initially bare monoclinic HfO2(-111), then modified (O replaced by S: 6.9 per nm²), recoil ejection of HfS from the surface, kick along the outward normal to the group HfS as a whole with ligands that it shared with its neighbours, which has 4 Hf-S and 1 S-Hf bonds to the surface and whose Hf lies 1.21 Å below the highest atom, 1.31 nm² cell at 0 K
functional: r2SCAN meta-GGA
mean length of its Hf-S bonds to the surface (before the kick): 2.49 Å
length of its S-Hf bond to the surface (before the kick): 2.44 Å
Hf-S bond length within the group (before the kick): 2.39 Å
total Bader charge of the group (before the kick): 1.08 e
Bader charge of the kicked Hf (before the kick): 2.11 e
mean Bader charge of the Hf bonded to it (before the kick): 2.38 e